1. AlNi (space group No. 221), ledge along [1-10] on the (110)-oriented surface, unreconstructed, one layer high, from the vicinal (3 3 -1) surface with terraces 8.6 Å wide, second lowest-energy edge termination in PBEsol at midway chemical potentials, whose least coordinated atom is Ni with 7 neighbours, with 0.5 fewer Al atoms per period than the crystal and its terraces would have, mean over the Ni atoms with 10 neighbours within 2.98 Å: DFT (PBEsol) z − z_bulk (z along the outward normal of the vicinal surface) -0.12 Å, average change from bulk in the lengths of bonds to neighboring atoms -2.0 %, occupied d-band center relative to the Fermi level -1.96 eV